Simulation summary

crystal, space group, case, functional, result
Mg12Ag6Al, R-3, -, DFT-r2SCAN, R(450 nm) 82 %; R(550 nm) 82 %; R(633 nm) 83 %; R(650 nm) 83 %
SnRhHf, "P-62c, No. 190", 119Sn Mössbauer effect, DFT-r2SCAN, isomer shift (IS) at the Sn site relative to CaSnO3 or SnO2 1.48 mm/s; nuclear quadrupole splitting of Sn -0.62 mm/s; principal component of the electric field gradient at the tin site 6.55 ×10²¹ V/m²; EFG asymmetry (Sn) 0.93
UNaCsCl6, "P-31c, No. 163", -, r²SCAN+U, calculated Eg 1.93 eV
BiAuAg, "P4/nmm, No. 129", -, DFT-r2SCAN, imaginary part of the dielectric constant due to interband transitions at 3 eV 7.4; imaginary part of the dielectric constant due to interband transitions at 5 eV 4.7
K2GeI2Cl2, "I4/mmm, No. 139", -, r²SCAN+rVV10, Ge–Cl nearest-neighbor distance 2.59 Å; Ge–I nearest-neighbor distance 2.98 Å; K–Cl nearest-neighbor distance 3.42 Å
La4Co3FeO12, P-1, -, r²SCAN+U, electron mass parallel to the c-axis 1.5 mₑ; electron effective mass me* at 5° to [110] 11 mₑ; electron effective mass me* at 4° to [1−10] 25 mₑ
Pt2Te3Se, "C2/m, No. 12", -, r²SCAN+rVV10, rigidity modulus 33.7 GPa; E 84.1 GPa; Poisson's ratio σ 0.25; calculated density 9.86 g cm⁻³; bulk modulus 42.0 GPa; AU 3.1
rubidium hexafluoronickelate(IV) (Rb2NiF6), "Fm-3m, No. 225", -, r²SCAN+U, bulk modulus K 22 GPa
LaY3O6, Ia-3, -, DFT-HSE06, calculated Eg 5.48 eV
GaGeTe, R-3m, -, r²SCAN+rVV10, elastic stiffness C11 98.4 GPa; elastic stiffness C12 25.3 GPa; elastic stiffness C13 10.6 GPa; elastic stiffness C33 40.4 GPa; elastic stiffness C44 13.5 GPa; elastic stiffness C14 -1.4 GPa
Sr3Al4, Immm, -, DFT-r2SCAN, 3p-projected electron count per Al site in the occupied bands 2.8; Al 3p-band center vs. EF (occupied states) -1.51 eV
Fe2Pd6Au, C2/m, -, DFT-r2SCAN, avg. Bader vol. (Fe) 10.8 Å^3; avg. Bader vol. (Pd) 15.5 Å^3; avg. Bader vol. (Au) 17.8 Å^3
Ti3IrGa2, P4/mmm, -, DFT-r2SCAN, 4p-projected electron count per Ga site in the occupied bands 2.5; Ga 4p-band center vs. EF (occupied states) -3.33 eV
MnKRbF6, "F-43m, No. 216", -, r²SCAN+U, B/G 2.17; vl 3.22 km/s; shear sound velocity 1.72 km/s; Debye-averaged speed of sound 1.92 km/s; TD 227 K; minimum phonon thermal conductivity 0.58 W/m-K
Sn4Au2Y3, "C2/m, No. 12", -, DFT-r2SCAN, product of resistivity and electron mean free path along the least favourable axis 32.2 ×10⁻¹⁶ Ω m²
AlPd3Sr2Si4, "P-4m2, No. 115", -, DFT-r2SCAN, elastic stiffness C11 166 GPa; elastic stiffness C12 49.8 GPa; elastic stiffness C13 77.5 GPa; elastic stiffness C33 150 GPa; elastic stiffness C44 56.0 GPa; elastic stiffness C66 31.8 GPa
cubic caesium silver antimony chloride, -, -, r²SCAN+rVV10, B/G 2.59; vl 3.53 km/s; shear sound velocity 1.78 km/s; Debye-averaged speed of sound 2.00 km/s; TD 191 K; minimum phonon thermal conductivity 0.41 W/m-K
SnGaAu6, "R-3, No. 148", -, DFT-r2SCAN, elastic stiffness C15 -2.1 GPa
MnCo2CuN, P4/mmm, -, r²SCAN+SOC, MAE density -2.01 MJ/m³; E_MAE -0.23 meV per magnetic atom; spin-only saturation magnetization μ₀M_s 1.43 T
IrMnBa2O6, "Fm-3m, No. 225", -, r²SCAN+U, VB effective density of states at 300 K 2.2e+20 per cm³; splitting between the top valence band and the next same-spin band 0.00 eV; energy spacing ΔE between the α- and β-spin valence-band tops 0.53 eV
VNbMgO6, "P4_2nm, No. 102", -, DFT-r2SCAN, effective hole mass parallel to the ab plane 1.9 mₑ; hole effective mass along c 3.0 mₑ
TiGdSbO6, "P312, No. 149", -, DFT-r2SCAN, 5d-projected electron count per Gd site in the occupied bands 1.0; barycentre of the filled part of the Gd 5d band referenced to the valence band edge Ev -2.52 eV; 4f-projected electron count per Gd site in the occupied bands 7.1; barycentre of the filled part of the Gd 4f band referenced to the valence band edge Ev -2.22 eV; 3d-projected electron count per Ti site in the occupied bands 1.9; barycentre of the filled part of the Ti 3d band referenced to the valence band edge Ev -2.76 eV
Bi2Ti3P6O24, "R3, No. 146", -, DFT-HSE06, calculated Eg 4.11 eV
FePd9Sn2, P4/mmm, -, DFT-r2SCAN, avg. Bader vol. (Fe) 11.0 Å^3; avg. Bader vol. (Pd) 16.0 Å^3; avg. Bader vol. (Sn) 15.4 Å^3
BiRbO3, "R-3, No. 148", -, r²SCAN+SOC, spin-splitting energy ΔE (VB) 0.00 meV; VB spin-splitting coefficient α 0.00 eV Å; conduction-band spin splitting 0.00 meV; coefficient α of the linear-in-k spin splitting in the conduction band 0.00 eV Å
YbFrTe2, "R-3m, No. 166", -, r²SCAN+rVV10, Yb 5d contribution to N(EF) in states per eV per Yb atom 0.067; Yb 4f contribution to N(EF) in states per eV per Yb atom 2.59; Te 5s contribution to N(EF) in states per eV per Te atom 0.004; Te 5p contribution to N(EF) in states per eV per Te atom 0.61
Au2BaSbSe4, "I222, No. 23", -, r²SCAN+rVV10, principal component of the electric field gradient at the barium site -4.45 ×10²¹ V/m²; EFG asymmetry (Ba) 0.95; magnitude of CQ(Ba) 25.4 MHz; Ba NQR frequency ν_NQR (highest line) 14.5 MHz; principal component of the electric field gradient at the antimony site 1.93 ×10²¹ V/m²; EFG asymmetry (Sb) 0.63
PbAuLa, "P6_3/mmc, No. 194", -, DFT-r2SCAN, calculated density 10.8 g cm⁻³
ZnLa7, "Fm-3m, No. 225", -, DFT-r2SCAN, Drude plasma energy ħΩ_p 3.13 eV; root-mean-square Fermi velocity 3.37 ×10⁵ m/s; figure of merit ρ0λ 18.1 ×10⁻¹⁶ Ω m²
ZrHf3Sr4O12, "P-1, No. 2", -, DFT-r2SCAN, elastic stiffness C24 0.8 GPa; elastic stiffness C25 0.0 GPa; elastic stiffness C26 -0.1 GPa; elastic stiffness C34 1.2 GPa; elastic stiffness C35 0.1 GPa; elastic stiffness C36 -0.2 GPa
BiLa4PS2, "P2/m, No. 10", -, r²SCAN+rVV10, Drude plasma energy ħΩ_p 3.20 eV; root-mean-square Fermi velocity 5.19 ×10⁵ m/s; figure of merit ρ0λ 26.1 ×10⁻¹⁶ Ω m²; minimum plasma energy ħω_p 2.95 eV; largest principal value of ωp 3.48 eV; ρ × λ (best axis) 22.5 ×10⁻¹⁶ Ω m²
GaRh2La5, "I4/mcm, No. 140", -, DFT-r2SCAN, product of resistivity and electron mean free path along the least favourable axis 29.3 ×10⁻¹⁶ Ω m²; charge-current spin polarization Pj -4 %